Simulation summary

HSE06@PBE predicts that the (11-20) surface of Ga2AlP3 (P3m1, no. 156) (3.8 Å film) has a calculated minimum direct band gap of 2.923 eV. r²SCAN gives Zr5Te4 (I4/m) a density of electronic states g(E) within roughly 0.2 eV on either side of the Fermi level of 0.584 states/eV per atom.